1. (111)B-oriented GaAs with a clean 2×2 surface, reaction SiH4(g) → SiH3* + H* (dissociative adsorption) at two atoms of one trimer (bare As and bare As), surface supercell of 1.66 nm²: r2SCAN+rVV10 Si-As distance at the transition state (a bond that the reaction forms) 2.43 Å, H-As distance at the transition state (a bond that the reaction forms) 1.78 Å, Si-H distance at the transition state (a bond that the reaction breaks) 1.99 Å, lower bound on the transition state's imaginary frequency 291 cm-1